formula	space group	case	functional	remark	result
CsIrS2	R3m	-	r²SCAN	-	bulk modulus 76 GPa
FeOI	P2/c, No. 13	-	PBEsol+SOC	-	net magnetic moment 0.00 μB/atom
ordered In0.25Ga0.375Al0.375As	P3m1, No. 156	(10-10) plane strained biaxially by -0.8%	PET-OMat-S (machine-learned potential)	-	volume 24.8 Å³/atom
CsNa2TaSe3O	Cm, No. 8	-	HSE06	-	formation energy -1.49 eV/atom
Fe5Co6Pb intermetallic	Immm, No. 71	-	MACE-MPA-0 (machine-learned potential)	-	shear modulus (Hill average) 79.12 GPa; Young's modulus (Hill average) 208.7 GPa; Poisson's ratio (Hill average) 0.319; longitudinal speed of sound in a polycrystal 5.662 km/s; transverse speed of sound in a polycrystal 2.920 km/s; elastic Debye temperature 419.1 K
lanthanum platinum oxide La2PtO4	I4/mmm, No. 139	-	PBEsol	-	volume 14.8 Å³/atom
A15 Mo3Pt	Pm-3n, No. 223	-	optPBE-vdW	-	formation energy -0.11 eV/atom
NaSrHfNbO6	F-43m, No. 216	(001) plane strained biaxially by +2%	SevenNet-0+D3(BJ) (machine-learned potential)	-	volume 13.8 Å³/atom
SrZn6 intermetallic	P4/mmm, No. 123	-	rMS-RPBEl	-	volume 20.3 Å³/atom
BaSr2Zn4	Immm	-	r²SCAN	-	formation energy -0.19 eV/atom
Pd2Si3	P-4c2	-	PET-OMat-S (machine-learned potential)	-	lowest optical phonon at the zone centre (negative if imaginary) -60.89 cm⁻¹
LuRuZn4 intermetallic	F-43m, No. 216	-	rev-vdW-DF2	doubtful: it includes the strain energy of another functional's geometry	formation energy -0.28 eV/atom
titanium tantalum vanadium sulfide TiTa2VS8	P2/m, No. 10	keeping the HfTa2VS8 lattice	PBEsol+DMFT	-	theoretical band gap 0.00 eV
chromium zinc oxide CrZnO2	R-3m, No. 166	-	TM	-	density of states within about 0.2 eV of the Fermi level 0.361 states/eV per atom; mean Fermi velocity 3.312 10⁵ m/s; spin polarisation near the Fermi level 49.69 %; largest spin moment on one atom 2.677 μB
Mg4Pt2GaSn intermetallic	P-6m2, No. 187	+1% axial strain in the [1-100] direction	r²SCAN	-	theoretical band gap 0.00 eV
HfSnS2Te2	P-3m1	+2% biaxial strain in the (0001) plane	r2SCAN+D3(BJ)	doubtful	energy relative to the unstrained cell 7.537 meV/atom
RhRu5 intermetallic	Cmmm, No. 65	-	BLYP	-	density of states within about 0.2 eV of the Fermi level 1.070 states/eV per atom
HfTaSeTe3	Pm, No. 6	-	r2SCAN+rVV10	-	bulk modulus 32 GPa
Ga8As3Sb5	P3m1	+1.5% shear strain between [11-20] and [1-100]	r²SCAN	-	theoretical band gap 0.00 eV
CsScS2	P63/mmc	-	HSE06	-	mean electron effective mass 0.52 m_e
MoTe2	-	sheet, +3.2% biaxial strain in its plane	LDA	doubtful: the average over energy may be far from the value at the Fermi level itself, and can even change the other way	density of states within about 0.2 eV of the Fermi level 0.262 states/eV per atom
ZnLi2SiTe4	I-42m	-	PBEsol	-	formation energy -0.46 eV/atom
magnesium silver manganese oxide MgAg2MnO4	P2/m, No. 10	-	LDA	-	net magnetic moment 0.38 μB/atom
CO2-III	-	-	r2SCAN-L	-	theoretical band gap 6.84 eV